Computed values

Formula & Space group & System & Functional & Mean distance between the titanium site and the 4 closest atoms [Å] \\
\hline
Ti2N2O & Imm2 & on the lattice of Ge2N2O & PBEsol & 1.854 \\
TiSiO4 & P21 & - & PBEsol & 1.795 \\